We ran DFT (r2SCAN) on the (101) Cr₂CoB₂ surface (P4/mbm) (6.5 Å film) and found that its surface energy is 3.36 J m⁻².
When a neutral O vacancy (site 1 of 3) in NiSe2O5 (C2/c) (32-atom cell, from the pure elements) is calculated with DFT (r2SCAN), the formation energy E_f is 1.62 eV.
We ran DFT (PBEsol) on the (010) KTlO surface (C2/m) (3.6 Å film) and found that its CBM depth below vacuum is 2.46 eV.
When AuPO₄ (C2/c) is calculated with N12 (remark: doubtful: it relaxed to a cell whose proportions differ from the given one's by over 8%), the atomic volume is 14.9 Å3/atom.